{"compound": "CaFe₅(O₂)(PO₄)₅", "space_group": "No. 2", "method": "r2SCAN+U", "formation energy relative to the convex hull [meV per atom]": 41, "density [g/cm³]": 3.60}
{"compound": "CaMgPt", "space_group": "No. 62", "method": "DFT (r2SCAN)", "5d-projected electron count per Pt site in the occupied bands": 9.6, "centroid of the occupied Pt 5d PDOS (E_F = 0) [eV]": -3.11}